Computed values

Crystal; Case; Theory; Remark; Longitudinal acoustic velocity along c (open circuit) [km s⁻¹]
wurtzite ZnO alloyed with Na and Sc at 8.33% and 8.33% of the cation sites, respectively; stress-free, one quasi-random Zn40Na4Sc4O48 cell; hybrid DFT (HSE06); not checked against measurements; 5.99
ZnO (wurtzite), Ca content 50% of cation sites; stress-free, one quasi-random Zn24Ca24O48 cell; r²SCAN+rVV10; not checked against measurements; 5.90